DFT results

[r2SCAN meta-GGA] initially bare monoclinic HfO2(-111), then modified (added HBr: 6.9 per nm²), recoil ejection of HBr from the surface, kick along the outward normal to the group HBr as a whole, which has no covalent bonds to the surface and whose Br is outermost, 1.31 nm² cell at 0 K: Br-H bond length within the group (before the kick) = 1.46 Å, H-Br distance at its nearest contact with the surface (before the kick) = 2.22 Å, total Bader charge of the group (before the kick) = -0.04 e, Bader charge of the kicked Br (before the kick) = -0.26 e
[HSE06 ΔSCF on r2SCAN+rVV10 geometries] α-quartz SiO2(0001) with 9.7 geminal silanols per nm², Cl atom (bonded to Ga; one of 3 alike) of intact adsorbed GaCl3, coverage 0.70 per nm² (remark: its lab check passed, but had no case like this): core-level Cl 2p3/2 binding energy (from the vacuum level of the adsorbate-free surface, calibrated to one measured line) = 204.72 eV